r2SCAN+rVV10 gives the band of the Si-Cl stretch of Cl bonded to Si (2 modes per cell) at the reacting site after the step SiH2Cl2(g) → SiH2Cl* + Cl* (at the two atoms of one dimer (bare Si and bare Ge)) on (001) face of silicon (2×1 structure, rest of the surface covered with H) (lateral cell size 2.4 nm²) (remark: the product may have lower forms) a harmonic wavenumber of the band's lowest mode of 522 cm-1, a harmonic wavenumber of the band's highest mode of 548 cm-1, a harmonic wavenumber (as seen by a field normal to the surface) of 548 cm-1 and a harmonic wavenumber (as seen by a field parallel to the surface) of 530 cm-1.

r2SCAN+rVV10 gives the band of the scissor of GeH2 bonded to two Ge (2 modes per cell) at the reacting site before the step H* + H* → H2(g) (with both atoms from the first of two neighbouring top atoms that aren't dimerised (GeH-H and GeH-H); each site atom also has an outer H) on H-covered Ge(001)-2×1 (2.6 nm² cell) a harmonic wavenumber of the band's lowest mode of 834 cm-1, a harmonic wavenumber of the band's highest mode of 849 cm-1, a harmonic wavenumber (as seen by a field normal to the surface) of 849 cm-1 and a harmonic wavenumber (as seen by a field parallel to the surface) of 834 cm-1.

r2SCAN+rVV10 predicts that the band of the bend of CH bonded to three C (the higher in wavenumber of 2 such; 24 modes per cell) on diamond(100)-(2×1), with one H on each dimer atom (lateral cell size 1.0 nm²) has a harmonic wavenumber of the band's lowest mode of 1206 cm-1 and a harmonic wavenumber of the band's highest mode of 1294 cm-1.

r2SCAN+rVV10 gives the band of the Hf-Cl stretch of Cl bonded to Hf (the lower in wavenumber of 2 such; 2 modes per cell) at the reacting site after the step HfCl4 → HfCl3* + Cl* on bare GaAs(110) (lateral cell size 1.4 nm²) (remark: the product may have lower forms) a harmonic wavenumber of the band's lowest mode of 361 cm-1 and a harmonic wavenumber of the band's highest mode of 369 cm-1.